Computed values

Li4Pb2SnGeS4Se4 (space group P2) by HSE06 -> calculated band gap 2.53 eV
Cs2HfF4Cl2 (space group C2/m), neutral F vacancy, 36-atom cell by HSE06 (remark: doubtful: differences from other cells or methods may come from unequal k-meshes, smearings or other settings) -> largest spin moment on one atom 0.231 μB
orthorhombic RbNa5As2 (space group Immm), V_Rb (q = 0) defect, 32 atoms per supercell by Hartree-Fock (remark: doubtful: the run may have ended in a false, metastable or unconverged electronic or spin state) -> net spin moment of the cell 3 μB, largest spin moment on one atom 0.285 μB
cubic TiTaMoRu (space group F-43m), Hf_Ta defect, site fraction 1/8 by r2SCAN -> lattice constant a 6.300 Å, mean distance from the doped site to its 8 nearest neighbours 2.759 Å, change in volume per atom 0.525 %
hexagonal Mg3Pt3Al2 (space group P63/mcm), In_Al defect, site fraction 1/8 by r2SCAN -> density of states within about 0.4 eV of the Fermi level 0.341 states/eV per atom
monoclinic In3Al2P4As (space group C2) by PET-OMAD-S (machine-learned potential) -> bulk modulus 69 GPa
monoclinic Ba2HfSe4 (space group P21/m) by LDA -> calculated widest gap near the Fermi level 1.999 eV, calculated gap between filled and empty levels 1.999 eV
rhombohedral GaGeSe (space group R-3m) by rVV10 -> lowest optical phonon at the zone centre (negative if imaginary) 44.94 cm⁻¹
Ti3RuZn2, (101)-oriented film, roughly 9 Å in thickness, corresponding to a {310} face of the cubic parent by BEEF-vdW -> work function 3.97 eV
cubic ScCoCuIn (space group F-43m), In_Cu (q = 0) defect, 32 atoms per supercell by PBEsol+DMFT -> largest lasting moment of a d shell in the paramagnet 0.690 μB, largest instantaneous moment of a d shell 1.504 μB
orthorhombic Ca2Cu4PtGe3 (space group C222), As_Ge defect (4-fold site), site fraction 1/9 by BEEF-vdW -> substitution energy -0.12 eV
Pt5Se7STe2 (space group P-1), far pair by vdW-DF2 (remark: doubtful: it includes the strain energy of another functional's geometry) -> interaction energy of the pair (negative for attraction) -0.010 eV